DFT results

With DFT-LDA, we obtain for Au₄SnIn (space group Cmmm) (remark: doubtful: it relaxed to a cell whose proportions differ from the given one's by over 8%) a N(E) within ~0.2 eV of EF of 0.307 states/eV per atom.
With GGA-PBEsol, we obtain for ZrHf₂B₆ (space group P6/mmm) a N(E) within ~0.2 eV of EF of 0.096 states/eV per atom, a modulus of rigidity (Hill average) of 251.2 GPa, a VRH Young's modulus of 568.9 GPa, a single-crystal elastic constant C11 of 610.5 GPa, a single-crystal elastic constant C12 of 63.47 GPa and a single-crystal elastic constant C13 of 129.9 GPa.
Calculations on Ag₂CdVS₂Te₂ (space group Fmm2) with r2SCAN+rVV10 yield a N(E) within ~0.2 eV of EF of 0.210 states/eV per atom, a spin polarization near the Fermi level of 52.23 % and a largest atomic spin magnetic moment of 1.351 μB.
With HSE06 hybrid DFT, we obtain for Zr₃C (space group Immm) (in the unit cell of Ti₃C) a N(E) within ~0.2 eV of EF of 0.680 states/eV per atom and a ⟨vF⟩ of 4.079 10⁵ m/s.